{"compound": "tetragonal PbTiO3", "space_group": "P4mm, tetragonal", "method": "r2SCAN0", "calculated band gap [eV]": 3.92}
{"compound": "Cu2 Ga1 In1 O4", "space_group": "P-3m1, trigonal", "method": "GW (G₀W₀@PBE)", "calculated band gap [eV]": 1.59}
{"compound": "Ge1 Hf2", "space_group": "I4/mcm, tetragonal", "system": "+2% biaxial strain parallel to (001)", "method": "optB88-vdW", "volume [Å³ per atom]": 19.9}
{"compound": "Al2 N1 P1", "space_group": "P3m1, trigonal", "system": "+2% biaxial strain parallel to (0001)", "method": "HSE06", "calculated band gap [eV]": 0.40}
{"compound": "F6 Fe1 Li1 Na2", "space_group": "P-3m1, trigonal", "method": "PBE", "remark": "doubtful", "mean electron mass [electron masses]": 7.75}
{"compound": "Hg5 Se2 Te3", "space_group": "R3m, rhombohedral", "method": "PBE0", "calculated band gap [eV]": 0.17}
{"compound": "LiLaTi2O6", "space_group": "P4/mmm", "method": "MACE-MPA-0 (machine-learned potential)", "bulk modulus [GPa]": 190}
{"compound": "CaC2-type BaO2", "method": "PBEsol", "calculated band gap [eV]": 2.01}
{"compound": "Hf2 K1 O6 Y1", "space_group": "Amm2, orthorhombic", "system": "constrained to the KLaHf2O6 lattice", "method": "revPBE", "hole mass (harmonic mean over directions) [m_e]": 1.700}
{"compound": "N2 Nb1 Ta1", "space_group": "P3m1, trigonal", "method": "PET-OMat-S (machine-learned potential)", "lowest optical phonon at the zone centre (negative if imaginary) [cm⁻¹]": -32.12}
{"compound": "Ba2 F12 Ge1 Pb1", "space_group": "C2/m, monoclinic", "system": "ε_[010] = -4.5%, uniaxial", "method": "SCAN", "mean electron mass [electron masses]": 1.29}
{"compound": "rock-salt RbBr", "method": "PBE", "static permittivity": 5.7, "experimental value": "static permittivity 4.8"}
{"compound": "Al2SeS", "space_group": "P-6m2", "system": "+0.8% biaxial strain in the (0001) plane", "method": "PBE+D3(BJ)", "volume [Å³ per atom]": 23.2}
{"compound": "Mo3AlC2 MAX phase", "system": "+2.4% biaxial strain parallel to (0001)", "method": "r2SCAN", "strain normal to the (0001) plane [%]": -1.995}
{"compound": "Ge1 Si3 Ti1 Zr1", "space_group": "C2, monoclinic", "system": "-3% biaxial strain parallel to (001)", "method": "PBEsol", "density of states within about 0.2 eV of the Fermi level [states/eV per atom]": 0.360}
{"compound": "LiTaO3", "space_group": "Amm2", "method": "PBE", "lowest optical phonon at the zone centre (negative if imaginary) [cm⁻¹]": -151.6, "mean electronic relative permittivity": 4.581, "long-wavelength refractive index (mean over directions)": 2.140, "experimental value": "LiTaO3 (R3c): electronic permittivity 4.73 (single crystal, at 500 nm, in the basal plane, square of index near 500 nm, not long-wavelength limit); LiTaO3 (trigonal, R3c): refractive index 2.176 (at 633 nm)"}